DFT results

Calculations on a substrate-free HfO2 film 5 cation layers thick, cut parallel to the (101) plane of the tetragonal P42/nmc crystal (hkl in the 3.6 × 3.6 × 5.2 Å cell setting, 3 HCl/45 Å² adsorbed on each face) with r2SCAN+rVV10 (remark: not checked against measurements; it may have no barrier to the lower form; only metastable) yield a mean Bader charge of 4-coordinate oxygen at the surface of -1.33 e, an average bond length of surface OH bridging 2 metal atoms of 2.16 Å, an average Bader charge of surface OH bonded to 2 cations of -0.68 e, an average bond length of surface OH bridging 3 metal atoms of 2.27 Å and an average Bader charge of surface OH bonded to 3 cations of -0.70 e.